Q: What does PBEsol give for the (11-20) surface of CaLaAsSe (R3m) (12.8 Å film)?
A: The IP is 3.78 eV.

Q: What does PBEsol give for the (11-20) face of K2CuIrH6 (potassium copper iridium hydride) (P-3m1) (8.4 Å slab)?
A: The IP is 3.41 eV.

Q: What does LDA+U give for an isolated sheet of chromium sulfide chloride (Pmmn) (2-layer slab)?
A: The IP is 6.86 eV.

Q: What does HSE06 give for the (10-10) surface of CdSnCl6 (R-3) (9.0 Å film)?
A: The IP is 8.42 eV.

Task: estimate the r²SCAN-L result for a sheet of TiS2 (C2/m) (1 layer).
Answer: IP 5.95 eV

Q: What does r²SCAN give for orthorhombic Cu2BaS2(001) (20.4 Å slab)?
A: The IP is 2.82 eV.

Q: What does HSE06 give for the (100) surface of Cs3H2F (I4/mmm) (4.3 Å film)?
A: The IP is 3.64 eV.

Task: estimate the PBEsol result for the (010) surface of BaZn2Sb2 (Pnma) (4.5 Å film).
Answer: IP 4.17 eV